Computed values

HSE06 run on 4H-SiC (space group P63mc), Be on Si's site next to Cl on C's site, 4H polytype, charge 0, spin 1/2, on the hexagonal site of C and the quasi-cubic site of Si, about C1 symmetry, nucleus: Cl with 3 Si at 2.21 to 2.50 Å and 1 Be at 2.23 Å, part of the defect, 2.5 Å from the atom with the most spin (remark: the sign means little, as η is near 1) finished: quadrupole coupling eQVzz/h of ³⁵Cl = 17.3 MHz, field-gradient asymmetry η = 0.93